Computed values

## a-Si:H with 10 at.% H (H₁₂Si₁₀₈ model), reaction Si-Si + HBr → Si-Br + H-Si of one molecule with one Si-Si bond, cleaving one typical 2.35 Å bond, attacked Si 4-fold and leaving Si 4-fold coordinated by Si, angles to the bond at the leaving atom 98°, 100° and 102°
rev-vdW-DF2 on r2SCAN+rVV10 geometries results
remark: the same calculation in r2SCAN+rVV10 missed its lab check on reaction energies; a learned potential made the glass; some cells of the glass have a lower form; the molecule splits at another bond first
overall reaction energy from the free gas molecule and guest-free glass to the product (negative if downhill): 1.61 eV

## fluorinated rutile GeO₂(110) slab with a terminal F density of 5.6 nm⁻² and a bridging F density of 5.6 nm⁻², etch step *GeF2 + *O + HF(g) + H2O(g) → *GeF2-F + *O-H + H2O(g) (HF splitting its H-F bond over GeF2 and O, with H2O as the proton's relay), Ge site with starting neighbours O 1.84, O 1.84, O 1.86, O 1.86, F 1.92, F 1.92 Å, cell area 1.07 nm²
HSE06-D3(BJ)//r2SCAN+rVV10 results
remark: not checked against measurements; other bonds change too; sensitive to the slab's thickness
ΔE (separated reactants → separated products): 1.30 eV

## Cl transfer from adsorbed SiCl₃F to the Si/Ti-terminated C54-TiSi₂(131) surface (unit cell with a < b < c) to give SiCl₂F* and Cl*
RPBE//rev-vdW-DF2 results
remark: not checked against measurements
ΔEr (each adsorbed species calculated separately): -2.19 eV

## reaction CNH₂* → NH₂* + C* on Al/Cu-terminated θ-CuAl₂(101)
r2SCAN+rVV10//rev-vdW-DF2 results
remark: not checked against measurements; the surface itself rearranges
ΔEr (each adsorbed species calculated separately): -0.95 eV

## (001)-(2×1) surface of Si with a Ge surface layer one atom thick, clean away from the reaction site, reaction SiHCl2* → SiHCl* + Cl* (decomposition of an adsorbed fragment; the group's Cl moves to a surface Ge atom that is three or more bonds from its site, and its Si atom bonds to a surface Ge atom that is two bonds from its site) at the two atoms of one dimer (Ge-SiHCl2 and Ge-H), lateral cell area of 2.36 nm²
HSE06-D3(BJ)//r2SCAN+rVV10 results
remark: not checked against measurements; the reference surface relaxed to a lower form
reaction energy ΔE: 0.42 eV
reaction energy into the product at the optimal site identified: -0.01 eV

## otherwise clean (112̄0)-oriented InN surface, reaction CH3* + H* → CH4(g) (recombinative desorption) at two bonded surface atoms (In-CH3 and N-H), lateral cell area of 1.40 nm²
rev-vdW-DF2//r2SCAN+rVV10 results
remark: not checked against measurements; the surface rearranged as it relaxed
energy change of reaction, final state = separated products: 0.90 eV
energy of reaction to the adsorbed products (desorption not included): 0.71 eV
product desorption energy: 0.20 eV

## the reaction CHCHCCH* → CHCCHC* + H* on Ir(100)
RPBE//rev-vdW-DF2 results
remark: not checked against measurements
ΔEr (each adsorbed species calculated separately): 0.21 eV

## amorphous SiOCN with 11% H (modelled as Si40O40N18C10H14), reaction Si-O + HBr → Si-Br + H-O of one molecule with one Si-O bond, at one 1.61 Å bond picked as typical, with the attacked Si bonded to 2 O, 1 N and 1 C, and the leaving O to 2 Si at an angle of 152° to the bond
r2SCAN+rVV10 results
remark: this method missed its lab check on reaction energies; the glass is a bond-switching model; the attacked bond doesn't fully break
overall reaction energy from the free gas molecule and guest-free glass to the product (negative if downhill): 1.42 eV

## the reaction SiH4* → SiH3* + H* on Si-terminated MnP-type RhSi(011) (axes b < a < c) precovered with 8.8 Cl per nm², 1.58 nm² cell
optB88-vdW//rev-vdW-DF2 results
remark: not checked against measurements
ΔEr (each adsorbed species calculated separately): -0.73 eV

## surface reaction Ta(CH₃O)₂(NH₂)* → Ta(CH₃O)(NH₂)* + CH₃O* on the N termination of ε-phase TaN(101̄1)
optB88-vdW//rev-vdW-DF2 results
remark: this method puts whole depositions too far uphill
ΔEr (each adsorbed species calculated separately): -0.37 eV

## the reaction Zn(C2H5)2* + WOF4* → Zn(C2H5)2F* + WOF3* on W(110)
RPBE//rev-vdW-DF2 results
remark: this method puts whole depositions too far uphill; an adsorbate has partly split
ΔEr (each adsorbed species calculated separately): -0.60 eV

## SiFN(CH₃)₂(ads) → N(CH₃)₂(ads) + SiF(ads) on Mo/Si-terminated t-MoSi₂(110)
rev-vdW-DF2 results
remark: not checked against measurements
ΔEr (each adsorbed species calculated separately): 0.43 eV

## organosilicate glass (SiCOH) with one methyl group to three Si (modelled as Si30C10O55H30), reaction Si-CH3 + CH3OH → Si-OCH3 + CH4 of one molecule with one Si-CH3 bond, at one 1.83 Å bond picked as typical, with the attacked Si bonded to O at 1.61, O at 1.63, O at 1.65 and C at 1.83 Å, and the leaving C to 3 H and 1 Si at angles of 110°, 111° and 112° to the bond
PBE0-D3(BJ) on r2SCAN+rVV10 geometries results
remark: the same calculation in r2SCAN+rVV10 missed its lab check on reaction energies; the glass is a bond-switching model
ΔEr (free gas + empty glass → reacted glass + free gaseous byproduct, < 0 if favorable): -1.13 eV

## bare GaAs(110), etch step *AsH + HBr(g) → Br (on 1 Ga) + *AsH-H (HBr splitting its H-Br bond; once the site has reacted with 1 HBr), 1.35 nm² cell
r2SCAN+rVV10 results
remark: not checked against measurements
reaction energy from separated reactants to product: -0.60 eV

## reaction NiCp(NO)* + O* → Ni(NO)* + cyclo[CH(O)CHCHCHCH]* on Ni(111)
optB88-vdW//rev-vdW-DF2 results
remark: this method puts whole depositions too far uphill; a ligand is bound by another atom than usual
ΔEr (each adsorbed species calculated separately): 1.04 eV

## splitting of AlH(CH₃)₂* into AlH(CH₃)* and CH₃* on the aluminum-terminated (100) face of RuAl already carrying 13.0 adsorbed fluorine atoms per square nanometer, lateral cell area: 1.07 nm²
optB88-vdW//rev-vdW-DF2 results
remark: this method puts whole depositions too far uphill; the surface itself rearranges; a bond is so stretched that an adsorbate may be little more than its pieces; the layer rearranges into a higher form than its reference, and a lower one may exist
ΔEr (each adsorbed species calculated separately): -1.69 eV

## reaction HCOOH* → HCO* + OH* on Ru(10-15) precovered with 1.2 dmbd per nm², 1.69 nm² cell, dmbd: 2,3-dimethylbutadiene
optB88-vdW//rev-vdW-DF2 results
remark: not checked against measurements; an adsorbed state may be short-lived
ΔEr (each adsorbed species calculated separately): -1.05 eV

## the reaction CH3CH(CH3)CH3* → CH3CH(CH2)CH3* + H* on Al-terminated NiAl(100)
r2SCAN+rVV10//rev-vdW-DF2 results
remark: not checked against measurements
ΔEr (each adsorbed species calculated separately): -0.62 eV

## reaction Al(acac)(CH3)2* → Al(acac)(CH3)* + CH3* on Al/Cu-terminated η2-CuAl(001) (axes b < c < a), acac: acetylacetonate
optB88-vdW//rev-vdW-DF2 results
remark: this method puts whole depositions too far uphill
ΔEr (each adsorbed species calculated separately): -0.53 eV

## surface reaction AlClI₂* → AlClI* + I* on aluminum-terminated D023-ZrAl₃(110)
rev-vdW-DF2 results
remark: this method puts whole depositions too far uphill
ΔEr (each adsorbed species calculated separately): -0.15 eV

## the reaction SiI2OH* → SiI2* + OH* on Si-terminated Mo5Si3(110)
optB88-vdW//rev-vdW-DF2 results
remark: not checked against measurements
ΔEr (each adsorbed species calculated separately): -0.12 eV

## the reaction AlCl3* + NiCl2* → AlCl4* + NiCl* on Al-terminated Ni2Al3(10-11)
optB88-vdW//rev-vdW-DF2 results
remark: this method puts whole depositions too far uphill
ΔEr (each adsorbed species calculated separately): 0.56 eV

## otherwise clean germanium (001)-(2×1) surface, reaction F* + H* → HF(g) (recombinative desorption) at neighbouring atoms of two dimers in one row (Ge-F and Ge-H), lateral cell area of 2.56 nm²
rev-vdW-DF2//r2SCAN+rVV10 results
remark: not checked against measurements
energy change of reaction, final state = separated products: 1.05 eV
energy of reaction to the adsorbed products (desorption not included): 0.96 eV
product desorption energy: 0.09 eV

## reaction Rh(acac)(cod)* + O* → Rh(acac)* + cyclo[CH(O)CH2CH2CHCHCH2CH2CH]* on Rh(100), acac: acetylacetonate, cod: 1,5-cyclooctadiene
rev-vdW-DF2 results
remark: this method puts whole depositions too far uphill
ΔEr (each adsorbed species calculated separately): 0.34 eV

## SiO₂(101) (α-cristobalite, 4.9 single silanols/nm²), reaction Sn-O-H* + InMe3 → Sn-O-InMe2* + CH4 (next cycle's ligand exchange; following O-H* + SnCl4 → O-SnCl3* + HCl and then O-SnCl3* + H2O → O-SnCl2(OH)* + HCl and then O-SnCl2(OH)* + H2O → O-SnCl(OH)2* + HCl and then O-SnCl(OH)2* + H2O → O-Sn(OH)3* + HCl; the grafted Sn is bonded to one O and one OH of the surface), lateral cell size 1.63 nm²
HSE06-D3(BJ)//r2SCAN+rVV10 results
remark: not checked against measurements; other bonds change too; the starting surface has a lower form
ΔE_rxn (separated reactants → separated products): -1.75 eV
ΔE (separated reactants → adsorbed products, before desorption): -1.86 eV
gaseous product desorption energy: 0.11 eV

## reaction cyclo[C(CH₃)CH₂CH₂CH₂CH]* → cyclo[C(CH₃)CH₂CH₂CHCH]* + H* on Si-terminated ZrSi₂(021) (axes c < a < b)
RPBE//rev-vdW-DF2 results
remark: not checked against measurements
ΔEr (each adsorbed species calculated separately): -0.26 eV

## NH₂N* dissociation to NH₂* + N* at the (111) surface of platinum
r2SCAN+rVV10//rev-vdW-DF2 results
remark: not checked against measurements
ΔEr (each adsorbed species calculated separately): -0.73 eV

## the reaction CH3CH2I* → CH3CHI* + H* on Mo(110) precovered with 5.3 Br per nm², 1.12 nm² cell
RPBE//rev-vdW-DF2 results
remark: not checked against measurements; an adsorbed state may be short-lived
ΔEr (each adsorbed species calculated separately): 1.85 eV

## the reaction SiH3Cl* → SiH3* + Cl* on Si-terminated PtSi(011) (axes b < a < c) precovered with 3.8 CH2CHCH2 per nm², 1.58 nm² cell
rev-vdW-DF2 results
remark: not checked against measurements
ΔEr (each adsorbed species calculated separately): -0.72 eV

## reaction of surface-bound Mo(NH₂)Cl₅ with one hydrogen adatom that leaves Mo(NH₂)Cl₄ and HCl adsorbed on the Mo/N-terminated (001) face of beta-phase Mo₂N
optB88-vdW//rev-vdW-DF2 results
remark: this method puts whole depositions too far uphill
ΔEr (each adsorbed species calculated separately): -0.99 eV

## amorphous MgSiO3, reaction Si-O + HCl → Si-Cl + H-O of one molecule with one Si-O bond, at one 1.62 Å bond picked as typical, with the attacked Si bonded to 4 O, and the leaving O to 1 Si and 2 Mg at angles of 97° and 129° to the bond
rev-vdW-DF2 on r2SCAN+rVV10 geometries results
remark: the same calculation in r2SCAN+rVV10 missed its lab check on reaction energies; a learned potential made the glass; other bonds change too; the search is unsure in glasses with a metal; the molecule splits at another bond first
overall reaction energy from the free gas molecule and guest-free glass to the product (negative if downhill): 2.37 eV

## 3C-SiC(001)-2×1 with H on all other surface sites, reaction H(g) + SiH3* → SiH2* + H2(g) (abstraction by a radical) at a surface Si atom, next to an H-covered Si atom, in-plane cell area 1.52 nm²
HSE06-D3(BJ)//r2SCAN+rVV10 results
remark: not checked against measurements
ΔE_rxn from the separated reactants to the separated products: -0.76 eV
reaction energy ΔE, separated reactants → adsorbed products (before desorption): -0.81 eV
product desorption energy: 0.05 eV